{"formula": "Sr2FeO3Cl", "sg": "P4/nmm", "xc": "r2SCAN+U", "mean Bader basin volume (Sr) [Å³]": 16.5, "mean Bader basin volume (Fe) [Å³]": 8.1, "mean Bader basin volume (O) [Å³]": 14.1, "mean Bader basin volume (Cl) [Å³]": 27.7}
{"formula": "Tm2Fe12P7", "sg": "P-6", "xc": "DFT-r2SCAN", "mean Bader basin volume (Tm) [Å³]": 13.4, "mean Bader basin volume (Fe) [Å³]": 10.5, "mean Bader basin volume (P) [Å³]": 15.2}